First-principles data

Ge2Si3 (C2/m), (001) surface, 5.3 Å film, hydrogen-capped | PBEsol | electron affinity: 3.1 eV